DFT results

Formula  Case  Method  Remark  in-plane surface stress τ in the direction of the 5.11 Å cell vector (positive in tension) [N/m]  Surface stress perpendicular to the 5.11 Å cell edge (tensile positive) [N/m]  Magnitude of the surface shear stress along the 5.11 Å cell edge [N/m]
vacuum-separated Hf₀.₅Zr₀.₅O₂ (010) slab containing 6 cation layers and constructed from the monoclinic structure (space group P21/c)  cations ordered in alternating Hf and Zr planes, 2 NH₃ per surface, in-plane cell area 27 Å²  r²SCAN+rVV10  not checked against measurements  -1.21  0.06  0.12